DFT results

r2SCAN predicts that Ti<sub>3</sub>CP (space group Cmcm, #63) has a real permittivity ε′ at 633 nm of 1.5 and an ε<sub>2</sub> at 633 nm of 20.

r2SCAN predicts that NbFe3B2 (space group Cmmm) has a real permittivity ε′ at 633 nm of 1.6 and an ε<sub>2</sub> at 633 nm of 22.

r2SCAN gives CaYMg<sub>2</sub> (space group P4/mmm, #123) a real permittivity ε′ at 633 nm of -5.9 and an ε<sub>2</sub> at 633 nm of 10.

r2SCAN predicts that Ag<sub>5</sub>Al (space group P-62m, #189) has a real permittivity ε′ at 633 nm of -23 and an ε<sub>2</sub> at 633 nm of 7.9.

r2SCAN gives Ta<sub>3</sub>Rh<sub>7</sub> (space group C2/m, #12) a real permittivity ε′ at 633 nm of 11 and an ε<sub>2</sub> at 633 nm of 32.

r2SCAN gives MgPd<sub>5</sub>P (space group P4/mmm, #123) a real permittivity ε′ at 633 nm of -4.7 and an ε<sub>2</sub> at 633 nm of 26.

r2SCAN predicts that Ti3SnC2 MAX phase (space group P63/mmc) has a real permittivity ε′ at 633 nm of 5.4 and an ε<sub>2</sub> at 633 nm of 17.

r2SCAN gives Ni<sub>6</sub>AlAs (space group P4/mmm, #123) a real permittivity ε′ at 633 nm of -12 and an ε<sub>2</sub> at 633 nm of 28.

r2SCAN predicts that Y<sub>3</sub>Au<sub>7</sub>Ga<sub>4</sub> (space group C2/m, #12) has a real permittivity ε′ at 633 nm of -5.8 and an ε<sub>2</sub> at 633 nm of 20.

r2SCAN predicts that Zr<sub>3</sub>C<sub>2</sub>Sb (space group P6<sub>3</sub>/mmc, #194) has a real permittivity ε′ at 633 nm of -6.1 and an ε<sub>2</sub> at 633 nm of 18.

r2SCAN gives SrPdGaAl (space group R3m, #160) a real permittivity ε′ at 633 nm of -4.8 and an ε<sub>2</sub> at 633 nm of 5.7.

r2SCAN predicts that Rh<sub>2</sub>NiGa (space group Fm-3m, #225) has a real permittivity ε′ at 633 nm of -4.7 and an ε<sub>2</sub> at 633 nm of 38.

r2SCAN gives Au<sub>4</sub>InGe (space group C2/m, #12) a real permittivity ε′ at 633 nm of -14 and an ε<sub>2</sub> at 633 nm of 22.

r2SCAN predicts that SrAu<sub>2</sub>Si<sub>2</sub> (space group P4/nmm, #129) has a real permittivity ε′ at 633 nm of -4.5 and an ε<sub>2</sub> at 633 nm of 13.

r2SCAN+rVV10 predicts that Y<sub>4</sub>SbTeSe<sub>2</sub> (space group P2/m, #10) has a real permittivity ε′ at 633 nm of 0.55 and an ε<sub>2</sub> at 633 nm of 4.8.

r2SCAN predicts that La<sub>2</sub>RhIn (space group Pnma, #62) has a real permittivity ε′ at 633 nm of 1.9 and an ε<sub>2</sub> at 633 nm of 16.

r2SCAN predicts that Sc3AsOS (space group P21/m) has a real permittivity ε′ at 633 nm of 2.5 and an ε<sub>2</sub> at 633 nm of 5.6.

r2SCAN gives Pt<sub>4</sub>CuGa (space group C2/m, #12) a real permittivity ε′ at 633 nm of -10 and an ε<sub>2</sub> at 633 nm of 19.

r2SCAN predicts that HfNi9Ge2 (space group P4/mmm) has a real permittivity ε′ at 633 nm of -11 and an ε<sub>2</sub> at 633 nm of 26.

r2SCAN+rVV10 predicts that CaLa4Y3Te8 (space group R-3m) has a real permittivity ε′ at 633 nm of -0.51 and an ε<sub>2</sub> at 633 nm of 3.4.

r2SCAN+rVV10 predicts that Sr<sub>3</sub>Ag<sub>2</sub>Bi<sub>4</sub> (space group C2/m, #12) has a real permittivity ε′ at 633 nm of 6.0 and an ε<sub>2</sub> at 633 nm of 11.

r2SCAN gives Ca<sub>2</sub>Pd<sub>5</sub>SnGe<sub>2</sub> (space group P4/mbm, #127) a real permittivity ε′ at 633 nm of -8.2 and an ε<sub>2</sub> at 633 nm of 13.

r2SCAN gives Ti<sub>2</sub>AgAu (space group P4mm, #99) a real permittivity ε′ at 633 nm of -4.8 and an ε<sub>2</sub> at 633 nm of 29.

r2SCAN gives SrAgSn (space group Pnma) a real permittivity ε′ at 633 nm of 9.4 and an ε<sub>2</sub> at 633 nm of 15.

r2SCAN predicts that ScMg<sub>3</sub>Pt<sub>12</sub> (space group P4/mmm, #123) has a real permittivity ε′ at 633 nm of 1.4 and an ε<sub>2</sub> at 633 nm of 24.

r2SCAN predicts that La<sub>8</sub>NiAu<sub>2</sub> (space group C2/m, #12) has a real permittivity ε′ at 633 nm of -11 and an ε<sub>2</sub> at 633 nm of 23.

r2SCAN predicts that TaWRh<sub>6</sub> (space group P4/mmm, #123) has a real permittivity ε′ at 633 nm of 9.9 and an ε<sub>2</sub> at 633 nm of 44.

r2SCAN gives Ti<sub>2</sub>RhAl (space group F-43m, #216) a real permittivity ε′ at 633 nm of 16 and an ε<sub>2</sub> at 633 nm of 40.

r2SCAN gives ZrRuSn (space group P4/nmm, #129) a real permittivity ε′ at 633 nm of 15 and an ε<sub>2</sub> at 633 nm of 14.

r2SCAN gives Sr<sub>2</sub>ScPd<sub>4</sub>Sn<sub>3</sub> (space group P-4m2, #115) a real permittivity ε′ at 633 nm of -4.7 and an ε<sub>2</sub> at 633 nm of 11.

r2SCAN gives TaNb2B4 (space group Immm) a real permittivity ε′ at 633 nm of -0.24 and an ε<sub>2</sub> at 633 nm of 18.

r2SCAN predicts that BaRhGa (space group P213) has a real permittivity ε′ at 633 nm of 0.36 and an ε<sub>2</sub> at 633 nm of 20.